Simulation summary

1. tetragonal NbYO<sub>4</sub> (I4<sub>1</sub>/a, #88), (001)-plane biaxial strain: +2.4%, cell clamped out of plane: DFT (PBEsol) (remark: without LO-TO splitting) maximum zone-center phonon frequency (no LO-TO splitting) 768 cm⁻¹ [measured: unstrained NbYO4 (M fergusonite (monoclinic), C2/c): highest zone-centre phonon 832 cm⁻¹ (Raman-active modes only, Raman spectroscopy)]